Calculated properties

Task: estimate the PET-OMat-S (machine-learned potential) result for Ba$_2$LaTaO$_6$ (R-3, rhombohedral).
Answer: volume per atom 17 Å3/atom

Task: estimate the TPSS result for SrYAg$_2$ (P4/mmm, tetragonal) (lattice fixed to that of SrCaAg$_2$).
Answer: average Fermi velocity 4.182 10⁵ m/s

Q: What does r2SCAN+rVV10 give for Pt2AuCu (P4mm)?
A: The formation energy per atom is -0.1 eV atom⁻¹.

Task: estimate the DFT (r2SCAN) result for CdPbF$_6$ (R-3, rhombohedral) (under biaxial strain of +1.5% in the (0001) plane).
Answer: strain perpendicular to the (0001) plane -1.148 %

Q: What does DFT (PBEsol) give for RbNaO (F-43m, cubic) (remark: doubtful)?
A: The hole eff. mass (directional harmonic avg.) is 3.262 m₀.

Q: What does optPBE-vdW give for LaGaSi$_2$ (P-3m1, trigonal)?
A: The volume per atom is 22 Å3/atom.

Q: What does DFT (r2SCAN) give for Al$_3$N$_2$P (P3m1, trigonal) (+4.5% [0001]/[11-20] shear strain)?
A: The ⟨d$_{NN}$⟩ is 1.962 Å, the shortest center-to-vertex distance in the N coordination polyhedron is 1.887 Å and the maximum distance from N to its first-shell neighbors is 2.002 Å.

Q: What does HSEsol give for Ba$_2$ScO$_3$F (P4/nmm, tetragonal) (lattice fixed to that of Ba$_2$YO$_3$F)?
A: The calculated band-gap energy is 5.2 eV.